First-principles data

r2SCAN+rVV10 run on F-43m AlP(110) on P-3m1 MgBr2(0001) finished: ideal work of separation (W_sep) = 0.16 J/m2, shortest film–substrate distance = 3.61 Å, potential step due to the interface dipole = 0.13 eV
r2SCAN+rVV10 with HSE06 band edges run on P-3m1 Ta2C(0001) on P21/c LaVO4(010) (remark: this method failed a lab check: a barrier's change between two metals on one substrate) finished: electron barrier height = 0.80 eV, hole barrier height = 4.31 eV
r2SCAN+rVV10 run on ThNi2(10-11)/MgF2(100) finished: shortest film–substrate distance = 2.50 Å, potential step due to the interface dipole = -0.54 eV
r2SCAN+rVV10 with HSE06 band edges run on LaSb(100) on top of ScVO4(110) (remark: this method failed a lab check: a barrier's change between two metals on one substrate) finished: electron barrier height = 0.36 eV, hole barrier height = 3.78 eV
r2SCAN+rVV10 run on Sn(100)/1L HfS2 junction finished: work of adhesion W_adh for rigid separation = 0.400 J/m2, interlayer spacing at the contact = 3.214 Å, WF of the contact = 4.196 eV, sheet-induced vacuum level shift = 0.922 eV
r2SCAN with HSE06 band edges run on Nb3Sn/AlGaSb2(001) (remark: this method failed its lab check) finished: electron barrier height = 0.55 eV, hole barrier height = 0.29 eV
r2SCAN+rVV10 run on SiGe(110)/BaB2Se6(001) finished: ideal work of separation (W_sep) = 1.01 J/m2, shortest film–substrate distance = 2.30 Å, potential step due to the interface dipole = 0.60 eV
DFT-r2SCAN run on CoSi2/CdS(0001) finished: specific interfacial energy = 1.51 J/m2
DFT-r2SCAN run on interface between CoV and a-HfSiO4 (remark: a learned potential made the glass; this method failed a lab check: effective work function on HfO₂) finished: WF_eff = 4.158 eV
r2SCAN+rVV10 run on I-42d AgAlTe2(110) on F-43m InAs(110), fit 2 finished: ideal work of adhesion = 0.45 J/m2, shortest cross-interface distance d_min = 2.44 Å, interface dipole barrier = 0.11 eV
r2SCAN+rVV10 run on TbAs(100)/V2Se9(110) finished: shortest film–substrate distance = 2.70 Å, potential step due to the interface dipole = -1.23 eV
r2SCAN+rVV10 run on Pt(001) in contact with fluorite-structured CaF2(111) (remark: this method failed a lab check: a work of adhesion's change between two substrates) finished: separation work = 0.52 J/m2, work of adhesion (limited to the metal's work of cohesion) = 0.52 J/m2, wetting angle = 142 degrees
r2SCAN+rVV10 with HSE06 band edges run on monolayer GaTe on graphite (remark: this method failed a lab check: a barrier's change between two contacts, against spectra) finished: electron barrier height = 1.06 eV, hole barrier height = 1.063 eV
r2SCAN with HSE06 band edges run on interface between crystalline Zr3WN4 and a-ZrO2 (remark: a learned potential made the glass; doubtful) finished: hole barrier height = 4.268 eV
r2SCAN+rVV10 run on R-3m RbLuSe2(0001) on I-42d CuInSe2(101) finished: ideal work of separation (W_sep) = 0.38 J/m2, shortest film–substrate distance = 3.35 Å, potential step due to the interface dipole = -3.61 eV
DFT-r2SCAN run on Bi in place of Ge or Si at the interface of PtSi(110) on Si0.5Ge0.5(111), 1.25×10¹⁴ per cm² (remark: a lone dopant may differ; an idealized interface; this method failed its lab check) finished: dopant energy on the Si sublattice deep inside Si0.5Ge0.5, relative to the primary interface site = 1.12 eV, dopant energy on the Ge sublattice deep inside Si0.5Ge0.5, relative to the primary interface site = 1.08 eV, ΔE (replacing Si in Si0.5Ge0.5 atomic layer 6, with respect to the main interface site) = 0.82 eV, ΔE vs. main interface site (Si site, 3rd atomic layer of Si0.5Ge0.5) = 0.36 eV, energy change on moving the impurity from the main interface site to the Ge site in the second atomic layer of Si0.5Ge0.5 = 0.10 eV, energy change on moving the impurity from the main interface site to the Si site in the second atomic layer of Si0.5Ge0.5 = 0.07 eV